Compound  Case  Method  Remark  Electronic free energy relative to AbC AcB stacking with 3×10¹³ holes per cm² [meV per unit cell]  Electronic free energy relative to AbC AcB stacking with 1×10¹³ holes per cm² [meV per unit cell]  Electronic free energy relative to AbC AcB stacking with 0.3×10¹³ holes per cm² [meV per unit cell]  Electronic free energy relative to AbC AcB stacking with no carriers [meV per unit cell]  Electronic free energy relative to AbC AcB stacking with 0.3×10¹³ electrons per cm² [meV per unit cell]  Electronic free energy relative to AbC AcB stacking with 1×10¹³ electrons per cm² [meV per unit cell]
anti-aligned ZrSe2 bilayer with a lateral offset midway between those of AbC AcB and AbC BaC stacking  site letters run upward, cations lowercase and anions uppercase, doped between two symmetric gate electrodes, Fermi statistics at 300 K, nuclei fixed  r²SCAN+rVV10  not checked against measurements  12.77  13.03  13.06  13.08  13.08  13.01